We ran PBEsol on r²SCAN+rVV10 geometries on a free-standing (001) slab of polar orthorhombic (Pca21) HfO₂ with 2 cation layers (polar along c, both faces bare and identified by their as-cleaved polarity) (remark: not checked against measurements; the film left that phase as it relaxed, and what it became depends on the search) and found that its excess energy per surface area (mean of both faces, relative to the crystal) is 1.377 J/m², its energy relative to the bulk monoclinic (P21/c) phase is 1185.6 meV per cation and its vacuum level at the polarization's positive face minus that at its negative face is 0.00 eV.
We ran r²SCAN+rVV10 on a free-standing (001) slab of polar orthorhombic (Pca21) ZrO₂ with 6 cation layers (polar c axis, in-plane lattice parameters relaxed, as-cut surface areas, clean surfaces, faces labeled by the as-cut polarization) (remark: not checked against measurements; the film left that phase as it relaxed, and what it became depends on the search) and found that its excess energy per surface area (mean of both faces, relative to the crystal) is 1.221 J/m², its energy relative to the bulk monoclinic (P21/c) phase is 373.9 meV per cation and its vacuum level at the polarization's positive face minus that at its negative face is 0.01 eV.
We ran LDA on r²SCAN+rVV10 geometries on a free-standing (101) slab of polar orthorhombic (Pca21) Hf₀.₅Zr₀.₅O₂ with 10 cation layers (P ∥ c, alternating Hf/Zr planes, unpassivated) (remark: not checked against measurements; includes the effect of the field from its faces' net charge) and found that its excess energy per surface area (mean of both faces, relative to the crystal) is 2.117 J/m² and its energy relative to the bulk monoclinic (P21/c) phase is 529.7 meV per cation.